Calculated properties

| formula | space group | theory | density of states within about 0.2 eV of the Fermi level [states/eV per atom] | spin polarisation near the Fermi level [%] | largest spin moment on one atom [μB] |
|---|---|---|---|---|---|
| trigonal PdCo4Fe | P3m1, no. 156 | HSE06 | 0.328 | -33.34 | 3.288 |